Hf2Ni2AlSb (space group I-42d), free carriers (electrons); HSE06 + SOC; Seebeck coefficient at 300 K (doping 1e+18 per cm³) -479 μV/K; Seebeck coefficient at 300 K (doping 1e+19 per cm³) -291 μV/K; Seebeck coefficient at 300 K (doping 1e+20 per cm³) -143 μV/K; Seebeck coefficient at 300 K (doping 1e+21 per cm³) -36 μV/K
uranyl fluoride (space group R-3m), free carriers (electrons); HSE06 + SOC (remark: The electrons are so heavy that they may hop rather than move in bands, which the calculation assumes); Seebeck coefficient at 300 K (doping 1e+18 per cm³) -853 μV/K; Seebeck coefficient at 300 K (doping 1e+19 per cm³) -654 μV/K; Seebeck coefficient at 300 K (doping 1e+20 per cm³) -456 μV/K; Seebeck coefficient at 300 K (doping 1e+21 per cm³) -256 μV/K
Cs2Se3 (space group Cmc21), hole carriers; HSE06 + SOC; Seebeck coefficient at 300 K (doping 1e+18 per cm³) 677 μV/K; Seebeck coefficient at 300 K (doping 1e+19 per cm³) 479 μV/K; Seebeck coefficient at 300 K (doping 1e+20 per cm³) 284 μV/K; Seebeck coefficient at 300 K (doping 1e+21 per cm³) 108 μV/K
SmBi2O4I (space group P4/mmm), hole carriers; r2SCAN + SOC; Seebeck coefficient at 300 K (doping 1e+18 per cm³) 618 μV/K; Seebeck coefficient at 300 K (doping 1e+19 per cm³) 420 μV/K; Seebeck coefficient at 300 K (doping 1e+20 per cm³) 222 μV/K; Seebeck coefficient at 300 K (doping 1e+21 per cm³) 57 μV/K